Calculations on an As DB (neighbors: 2 Ga, 1 Al) near the Al<sub>2</sub>O<sub>3</sub>/GaAs(001) interface (As-terminated GaAs) (1.0 Å into the GaAs from interface 2, the lower As-terminated (001) face of GaAs against Al2O3, total charge 0, reaction: As-H + H′2 → As-H′ + HH′) with HSE06 (remark: one path at one site in one model; more than one step, with one saddle converged; not checked against measurements) yield a TS energy vs. isolated neutral passivated site + H<sub>2</sub>(g) of 1.91 eV.